Al3Co3Ta2 [C222, orthorhombic] by optB86b-vdW (remark: doubtful: it includes the strain energy of another functional's geometry) → mixing energy relative to TaAl3 and TaCo3 in the I4/mmm structure 98.84 meV atom⁻¹